| Formula | System | Method | Remark | Shortest Sn–Cl bond [angstrom] | Length of the longest tin–chlorine bond [angstrom] | tin–oxygen bond distance to the surface [angstrom] | Height relative to the topmost heavy atom of the surface before adsorption [angstrom] |
|---|---|---|---|---|---|---|---|
| hydroxylated α-Al2O3(0001) surface with 15.3 bridging OH groups per nm² | Sn atom (bonded to 4 Cl, and to O of the surface) of intact adsorbed SnCl4, coverage 0.73 per nm² | r2SCAN+rVV10 | a bond of the surface opens | 2.37 | 2.42 | 2.06 | 2.4 |